Computed values

LDA run on Co3Ni2Cu2 (R3m, no. 160), at 9 GPa finished: magnetic moment = 0.8 μB/atom
SevenNet-0 (machine-learned potential) run on Ti2V3Cu (R-3m) finished: mean atomic volume = 15 Å^3/atom